{"formula": "Cl5 Cs2 Tl1", "sg": "I4mm, tetragonal", "case": "uniaxial [110] strain of +1.5%", "xc": "LDA", "hole effective mass (harmonic mean over directions) [mₑ]": 1.545, "strain energy [meV atom⁻¹]": 0.351, "uniaxial stress σ (positive in tension) [GPa]": 0.234}
{"formula": "SrCa3O12", "sg": "C2", "xc": "vdW-DF3-opt2", "hole effective mass (harmonic mean over directions) [mₑ]": 2.127}
{"formula": "Ca2CrO3Cl", "sg": "P4/nmm", "xc": "HSE12", "hole effective mass (harmonic mean over directions) [mₑ]": 1.304, "largest atomic spin magnetic moment [μ_B]": 2.513}
{"formula": "C8H12O4", "sg": "P-1, triclinic", "case": "at p = 2 GPa", "xc": "r2SCAN+D3(BJ)", "remark": "doubtful", "hole effective mass (harmonic mean over directions) [mₑ]": 2.167}
{"formula": "Ag3 Hf1 Na1 Te4", "sg": "P-43m, cubic", "case": "uniaxial [001] strain of +2.4%", "xc": "AK13", "hole effective mass (harmonic mean over directions) [mₑ]": 0.759}
{"formula": "potassium fluoroselenite", "sg": "P21/m, monoclinic", "xc": "PBEsol", "hole effective mass (harmonic mean over directions) [mₑ]": 2.740}
{"formula": "ordered Ba0.5Sr0.5HfO3", "sg": "R3m, rhombohedral", "xc": "HSE06", "remark": "doubtful", "hole effective mass (harmonic mean over directions) [mₑ]": 1.206}
{"formula": "lanthanum yttriate", "sg": "Imma, orthorhombic", "case": "(100) biaxial strain, ε = +1%", "xc": "PBEsol", "hole effective mass (harmonic mean over directions) [mₑ]": 1.014, "strain energy [meV atom⁻¹]": 2.361, "average in-plane normal stress (+ tensile, − compressive) [GPa]": 2.661}
{"formula": "As1 F1 O1", "sg": "P21, monoclinic", "xc": "rVV10", "hole effective mass (harmonic mean over directions) [mₑ]": 1.788}
{"formula": "Cs4RbKSb2", "sg": "P-6m2", "xc": "LDA", "remark": "doubtful: the gap is so narrow that the bands may be inverted", "hole effective mass (harmonic mean over directions) [mₑ]": 1.067}
{"formula": "Sc2Se2Te", "sg": "Immm", "case": "+1% biaxial strain in the (001) plane, other dimensions held", "xc": "r2SCAN", "hole effective mass (harmonic mean over directions) [mₑ]": 0.266, "strain energy [meV atom⁻¹]": 2.323, "average in-plane normal stress (+ tensile, − compressive) [GPa]": 1.349}
{"formula": "B2 O6 Pb1 Sr1", "sg": "R-3, rhombohedral", "xc": "EV93", "hole effective mass (harmonic mean over directions) [mₑ]": 2.491}
{"formula": "Cd2 In1 O6 Sb1", "sg": "R3, rhombohedral", "case": "uniaxial [0001] strain of +1.5%", "xc": "r2SCAN", "hole effective mass (harmonic mean over directions) [mₑ]": 2.235, "strain energy [meV atom⁻¹]": 1.105, "uniaxial stress σ (positive in tension) [GPa]": 2.128}
{"formula": "ordered Sn0.5Ge0.5S0.5Te0.5", "sg": "Pm, monoclinic", "case": "uniaxial [010] strain of +1.5%", "xc": "r2SCAN+rVV10", "hole effective mass (harmonic mean over directions) [mₑ]": 0.248, "strain energy [meV atom⁻¹]": 0.938, "uniaxial stress σ (positive in tension) [GPa]": 0.801}
{"formula": "Ag3 Au1 O8 Zn2", "sg": "P-1, triclinic", "xc": "r2SCAN", "hole effective mass (harmonic mean over directions) [mₑ]": 2.558}
{"formula": "Al2 S2 Se3 Zn2", "sg": "P-3m1, trigonal", "xc": "r2SCAN+D3(BJ)", "hole effective mass (harmonic mean over directions) [mₑ]": 0.534}
{"formula": "C5N4", "sg": "R3c", "xc": "HLE17", "remark": "doubtful", "hole effective mass (harmonic mean over directions) [mₑ]": 4.040}
{"formula": "B8P6SbAs", "sg": "Amm2", "xc": "GFN1-xTB (tight binding)", "hole effective mass (harmonic mean over directions) [mₑ]": 0.236}
{"formula": "Ba1 Sb3", "sg": "P21/c, monoclinic", "xc": "revTPSS", "remark": "doubtful", "hole effective mass (harmonic mean over directions) [mₑ]": 0.404}
{"formula": "Si2H6O2S", "sg": "Cmcm", "xc": "LAK", "hole effective mass (harmonic mean over directions) [mₑ]": 1.888}
{"formula": "NaBiTi2O6", "sg": "R3", "case": "-2.4% biaxial strain in the (0001) plane", "xc": "PBEsol", "hole effective mass (harmonic mean over directions) [mₑ]": 2.118, "strain energy [meV atom⁻¹]": 14.69, "average in-plane normal stress (+ tensile, − compressive) [GPa]": -8.440}
{"formula": "Mg6 S5 Se1", "sg": "C2/m, monoclinic", "xc": "r2SCAN", "hole effective mass (harmonic mean over directions) [mₑ]": 0.510, "shear modulus (VRH average) [GPa]": 55.79, "Hill-averaged Young's modulus [GPa]": 135.2, "ν_H": 0.212, "polycrystalline longitudinal sound velocity [km s⁻¹]": 7.175}
{"formula": "C2H18CdN2O12S2", "sg": "P-1, triclinic", "case": "(001) biaxial strain, ε = +0.8%", "xc": "r2SCAN+D3(BJ)", "remark": "doubtful", "hole effective mass (harmonic mean over directions) [mₑ]": 3.921}
{"formula": "F2 O6 P2 Si1", "sg": "P-3, trigonal", "case": "(0001) biaxial strain, ε = -1.5%", "xc": "r2SCAN+D3(BJ)", "remark": "doubtful", "hole effective mass (harmonic mean over directions) [mₑ]": 2.788}
{"formula": "TeO2", "sg": "C2/c", "case": "+4.5% shear strain between [100] and [010]", "xc": "mBEEF", "hole effective mass (harmonic mean over directions) [mₑ]": 1.129}
{"formula": "ordered ZnS0.25Te0.75", "sg": "P3m1, trigonal", "xc": "vdW-DF-cx", "hole effective mass (harmonic mean over directions) [mₑ]": 0.253}
{"formula": "C14H12N2O4", "sg": "P-1, triclinic", "xc": "HSE06+D3(BJ)", "remark": "doubtful", "hole effective mass (harmonic mean over directions) [mₑ]": 3.537}
{"formula": "MgCdC2N4", "sg": "R-3m", "xc": "r2SCAN", "hole effective mass (harmonic mean over directions) [mₑ]": 1.205, "shear modulus (VRH average) [GPa]": 24.99, "Hill-averaged Young's modulus [GPa]": 69.31, "elastic stiffness coefficient c11 [GPa]": 129.8, "elastic stiffness coefficient c12 [GPa]": 56.11}
{"formula": "C15H15N3O2", "sg": "P-1", "xc": "rVV10", "hole effective mass (harmonic mean over directions) [mₑ]": 2.790}
{"formula": "Hf1 N2 Pb1", "sg": "P4/nmm, tetragonal", "case": "in the BaHfN2 lattice", "xc": "r2SCAN", "hole effective mass (harmonic mean over directions) [mₑ]": 0.349}
{"formula": "Cd6 S1 Se2 Te3", "sg": "Pm, monoclinic", "xc": "LDA", "remark": "doubtful: the gap is so narrow that the bands may be inverted", "hole effective mass (harmonic mean over directions) [mₑ]": 0.090}
{"formula": "rocksalt zinc(II) oxide", "xc": "r2SCAN", "remark": "doubtful", "hole effective mass (harmonic mean over directions) [mₑ]": 0.779, "experiment": "ZnO (wurtzite, P63mc): hole mass 0.59 m_e (single value)"}